Calculated properties

| formula | case | theory | remark | quadrupole coupling constant e²qQ/h of ⁹⁵Mo [MHz] | electric field gradient asymmetry parameter |
|---|---|---|---|---|---|
| gallium mononitride (GaN) | Mo_i, charge +2, spin 1, about Cs symmetry, nucleus: Mo with 6 N at 2.08 to 2.43 Å and 5 Ga at 2.31 to 2.69 Å, part of the defect and with the most spin | HSE06 | not checked against measurements | 3.58 | 0.33 |